DFT results

1. Pt3In2Sn2 in C2/m: DFT-r2SCAN nearest-neighbour bond length d(Pt–In) 2.71 Å, nearest-neighbour bond length d(Pt–Sn) 2.74 Å
2. Y2FeSi2 in C2/m: DFT-r2SCAN nearest-neighbour bond length d(Fe–Si) 2.38 Å, smallest silicon–silicon separation d_min 2.49 Å, nearest-neighbour bond length d(Y–Si) 2.90 Å
3. Sr2PdZn2 in C2/m: DFT-r2SCAN nearest-neighbour bond length d(Pd–Zn) 2.59 Å, nearest-neighbour bond length d(Sr–Zn) 3.16 Å, nearest-neighbour bond length d(Sr–Pd) 3.24 Å
4. LaMg3As3 in Pnma: DFT-r2SCAN nearest-neighbour bond length d(Mg–As) 2.58 Å, nearest-neighbour bond length d(La–As) 3.10 Å
5. Hf3ZrCN3 in Pm-3m: DFT-r2SCAN nearest-neighbour bond length d(Hf–C) 2.28 Å, nearest-neighbour bond length d(Hf–N) 2.28 Å, nearest-neighbour bond length d(Zr–N) 2.28 Å
6. Li2SrPbBr6 in R3: r2SCAN+rVV10 nearest-neighbour bond length d(Li–Br) 2.65 Å, nearest-neighbour bond length d(Pb–Br) 3.03 Å, nearest-neighbour bond length d(Sr–Br) 3.03 Å
7. La8Rh2C in C2/m: DFT-r2SCAN nearest-neighbour bond length d(La–C) 2.64 Å, nearest-neighbour bond length d(La–Rh) 2.80 Å
8. C10H8Br2CdN2 in C2/c: r2SCAN+rVV10 nearest-neighbour bond length d(H–C) 1.08 Å, nearest-neighbour bond length d(N–C) 1.33 Å, nearest-neighbour bond length d(N–Cd) 2.35 Å, nearest-neighbour bond length d(Cd–Br) 2.70 Å